Simulation summary

- SiO2, (001)-cut slab, about 9 Å thick, with S for the outermost O: rev-vdW-DF2 E_vac − E_VBM 7.17 eV